First-principles data

| compound | space group | theory | result |
|---|---|---|---|
| MoFe$_{2}$GaN | P4/mmm | r2SCAN | stiffness coefficient c$_{11}$ 383 GPa; stiffness coefficient c$_{12}$ 144 GPa; stiffness coefficient c$_{13}$ 95.7 GPa; stiffness coefficient c$_{33}$ 478 GPa; stiffness coefficient c$_{44}$ 80.7 GPa; stiffness coefficient c$_{66}$ 111 GPa |
| W2TeSeS2 | P3m1, #156 | r2SCAN+rVV10 | stiffness coefficient c$_{11}$ 212 GPa; stiffness coefficient c$_{12}$ 48.2 GPa; stiffness coefficient c$_{13}$ 11.1 GPa; stiffness coefficient c$_{33}$ 50.8 GPa; stiffness coefficient c$_{44}$ 16.2 GPa; stiffness coefficient c$_{14}$ -0.1 GPa |
| Pd$_{4}$PtAu$_{3}$ | I4/mmm | r2SCAN | stiffness coefficient c$_{11}$ 217 GPa; stiffness coefficient c$_{12}$ 157 GPa; stiffness coefficient c$_{13}$ 168 GPa; stiffness coefficient c$_{33}$ 213 GPa; stiffness coefficient c$_{44}$ 68.7 GPa; stiffness coefficient c$_{66}$ 60.0 GPa |
| Zr$_{6}$C$_{3}$O$_{2}$ | C2/m | r2SCAN | stiffness coefficient c$_{11}$ 361 GPa; stiffness coefficient c$_{12}$ 115 GPa; stiffness coefficient c$_{13}$ 117 GPa; stiffness coefficient c$_{22}$ 361 GPa; stiffness coefficient c$_{23}$ 111 GPa; stiffness coefficient c$_{33}$ 323 GPa |
| HfZrGe$_{2}$Sb$_{2}$ | P4mm | r2SCAN | stiffness coefficient c$_{11}$ 192 GPa; stiffness coefficient c$_{12}$ 65.8 GPa; stiffness coefficient c$_{13}$ 57.5 GPa; stiffness coefficient c$_{33}$ 218 GPa; stiffness coefficient c$_{44}$ 79.2 GPa; stiffness coefficient c$_{66}$ 106 GPa |
| U$_{2}$Ti$_{3}$Si$_{4}$ | P2$_{1}$/c | r2SCAN | stiffness coefficient c$_{11}$ 195 GPa; stiffness coefficient c$_{12}$ 41.2 GPa; stiffness coefficient c$_{13}$ 59.5 GPa; stiffness coefficient c$_{22}$ 180 GPa; stiffness coefficient c$_{23}$ 56.5 GPa; stiffness coefficient c$_{33}$ 250 GPa |
| Y$_{8}$As$_{3}$PSe$_{4}$ | R$\bar{3}$m | r2SCAN | stiffness coefficient c$_{11}$ 152 GPa; stiffness coefficient c$_{12}$ 41.1 GPa; stiffness coefficient c$_{13}$ 55.0 GPa; stiffness coefficient c$_{33}$ 129 GPa; stiffness coefficient c$_{44}$ 68.3 GPa; stiffness coefficient c$_{14}$ -21.1 GPa |
| HfTa$_{3}$Co$_{2}$ | Fmm2 | r2SCAN | stiffness coefficient c$_{44}$ 48.4 GPa; stiffness coefficient c$_{55}$ 53.8 GPa; stiffness coefficient c$_{66}$ 66.4 GPa |